First-principles data

Te substituting for Se in S6Se2Ta3W (space group Imm2, orthorhombic) (1 in every 4 substituted) was studied in HSE06+D3(BJ), where its density of electronic states g(E) within roughly 0.4 eV on either side of the Fermi level equals 0.349 states/eV per atom.

Ge substituting for Sn in Br5Sn2Tl (space group Fmmm, orthorhombic) (1 in every 8 substituted) was studied in LDA (remark: doubtful: it includes the strain energy of another functional's geometry), where its substitution energy E_sub equals 0.90 eV.

Ge substituting for Ga (4-fold site) in FeGa4Sr (space group Pmma, orthorhombic) (1 in every 16 substituted) was studied in r2SCAN+rVV10, where its density of electronic states g(E) within roughly 0.4 eV on either side of the Fermi level equals 0.396 states/eV per atom, its spin polarization near EF equals -31.30 % and its highest spin moment of any atom equals 1.962 Bohr magnetons.

Within SevenNet-l3i5 (machine-learned potential), a neutral Ba-site vacancy in BaCa4Sr2 (space group P3m1, trigonal) (28-atom cell, chemical potentials of the pure elements) is found to have an E_form of 0.33 eV.

The (001) face of La8PdSn2 (space group C2/m, monoclinic) (19.3-Å-thick slab) was studied in AM05, where its density of electronic states g(E) within roughly 0.2 eV on either side of the Fermi level equals 1.085 states/eV per atom.

Within HSE06, BiIPb2 (space group R-3m, rhombohedral) is found to have a calculated energy band gap of 0.00 eV.

Within PET-OMat-S (machine-learned potential), HgS3TeZn3 (space group P3m1, trigonal) is found to have a formation energy per atom of -0.50 eV per atom.

Within optPBE-vdW, B2 PdAl (space group Pm-3m) (remark: doubtful) is found to have a density of electronic states g(E) within roughly 0.4 eV on either side of the Fermi level of 0.342 states/eV per atom.

Within PET-OMAD-S (machine-learned potential), K4Pt2Se3Te (space group Cm, monoclinic) is found to have a bulk modulus of 28 GPa.

Au substituting for Pd (site 2 of 2) in CaIn6Pd6 (space group Immm, orthorhombic) (dopant: Au, 16.7%) was studied in PBEsol, where its density of electronic states g(E) within roughly 0.4 eV on either side of the Fermi level equals 0.483 states/eV per atom.

The (101) surface of Cu2ZnI4 (space group I-42m) (10.6 Å film) was studied in r2SCAN, where its surface energy γ equals 0.12 J/m2.

A (100)-oriented film of PtSeSn (approximately 9 Å thick, with Si on the outermost Sn sites) was studied in PBEsol, where its valence band maximum below the vacuum level equals 4.90 eV.

BaRuAs (space group P4/nmm) was studied in PET-OMat-S (machine-learned potential), where its C11 equals 95.68 GPa, its C12 equals 16.02 GPa, its C13 equals -0.18 GPa, its C33 equals -0.25 GPa and its C44 equals -0.01 GPa.

The (100) face of Ga2InP3 (space group C2, monoclinic) (17.7-Å-thick slab) was studied in HSE06, where its valence band maximum below the vacuum level equals 5.63 eV.

Au substituting for Ir (14-fold site) in Ir5P2Sc2 (space group P4/mmm, tetragonal) (1 in every 20 substituted) was studied in r2SCAN, where its substitution energy E_sub equals -0.01 eV.

Within r2SCAN, the (100) face of CaNO2Ta (space group I4/mcm, tetragonal) (10.9-Å-thick slab) is found to have an E_vac − E_CBM of 3.12 eV.

Si substituting for Al (next to 8 Al, 2 Nb, 1 Ta and 1 W) in TaNbWAl9 (space group Fmm2) (1 in 27) was studied in HSE06, where its substitution energy E_sub equals 0.81 eV.

Within r2SCAN, Ge substituting for As (3-fold site) in As2B3Ga2N3 (space group Cm, monoclinic) (dopant: Ge, 16.7%) is found to have a density of electronic states g(E) within roughly 0.4 eV on either side of the Fermi level of 0.062 states/eV per atom.

Si9Sn7 (space group Cm, monoclinic) was studied in r2SCAN, where its lattice parameter a equals 7.270 angstrom, its b-axis lattice constant equals 4.197 angstrom and its c-axis lattice parameter equals 27.63 angstrom.

Within r2SCAN+D3(BJ)-ATM, Hg substituting for Na in KNa2O4V (space group I-42m, tetragonal) (1 in every 8 substituted) is found to have a substitution energy E_sub of 3.87 eV.

Within HSE06, neutral antisite As on the In sublattice (site 1 of 3) in Al2As7In5 (space group I-4m2, tetragonal) (28-atom cell, chemical potentials of the pure elements) (remark: doubtful: it includes the strain energy of another functional's geometry) is found to have an E_form of 2.15 eV.

Within PBEsol, the (10-10) face of Al4IrNiRh2 (space group R-3m, rhombohedral) (6.0-Å-thick slab) is found to have a WF of 4.48 eV.

The (110) face of BeCl3Cs (space group C2/m, monoclinic) (7.0-Å-thick slab) was studied in HSE12, where its valence band maximum below the vacuum level equals 7.62 eV.

Al5Co4V (space group P4/mmm, tetragonal) was studied in r2SCAN+rVV10, where its atomic volume equals 11.8 Å3/atom.